Simulation summary

tetragonal Hf3N4Nb in No. 123 | revPBE | E_f: -1.60 eV per atom
orthorhombic As2Ba2Ca in No. 36, (001) biaxial strain, ε = +2.4% | GGA-PBEsol | reciprocal of the direction-averaged inverse hole effective mass: 0.535 m0 | strain energy per atom: 6.407 meV/atom | mean in-plane stress σ∥ (positive = tensile): 1.211 GPa